Computed values

HSE06 ΔSCF on r2SCAN+rVV10 geometries predicts that a Br atom (in a molecule with no bond to the surface; bonded to Ti; one of 4 alike) of intact adsorbed TiBr4 on a-SiO₂ functionalized with OH at 4.1 groups/nm² (surface coverage 0.69 nm⁻²) (remark: not checked against measurements; one small patch, and a learned potential made the glass; the surface is metastable, as it has a lower form) has a Br 3d5/2 core-electron binding energy shift (ΔCEBE) relative to Br bound to Ti in an isolated TiBr₄ molecule of -0.75 eV.